Simulation summary

MoBr3 on the Mo/Si-terminated (110) surface of tetragonal MoSi2 was studied in r2SCAN+rVV10//rev-vdW-DF2 (remark: the same calculation in rev-vdW-DF2 missed its lab check on binding energies), where its harmonic free energy of adsorption at 10 Pa (200 °C) equals -3.45 eV, its harmonic free energy of adsorption at 10 Pa (300 °C) equals -3.16 eV and its harmonic free energy of adsorption at 10 Pa (400 °C) equals -2.87 eV. AlI adsorbed on the Mo (110) facet was studied in rev-vdW-DF2 (remark: this method missed its lab check on binding energies), where its harmonic free energy of adsorption at 10 Pa (200 °C) equals -1.98 eV, its harmonic free energy of adsorption at 10 Pa (300 °C) equals -1.74 eV and its harmonic free energy of adsorption at 10 Pa (400 °C) equals -1.50 eV. Within optB88-vdW//rev-vdW-DF2, CO adsorbed on the Ru (0001) facet (remark: the same calculation in rev-vdW-DF2 missed its lab check on binding energies) is found to have a harmonic free energy of adsorption at 10 Pa (200 °C) of -0.85 eV, a harmonic free energy of adsorption at 10 Pa (300 °C) of -0.62 eV and a harmonic free energy of adsorption at 10 Pa (400 °C) of -0.40 eV. Within r2SCAN+rVV10//rev-vdW-DF2, CH2CCH2 adsorbed on the Ir (111) facet (remark: the same calculation in rev-vdW-DF2 missed its lab check on binding energies) is found to have a harmonic free energy of adsorption at 10 Pa (200 °C) of -1.66 eV, a harmonic free energy of adsorption at 10 Pa (300 °C) of -1.38 eV and a harmonic free energy of adsorption at 10 Pa (400 °C) of -1.11 eV.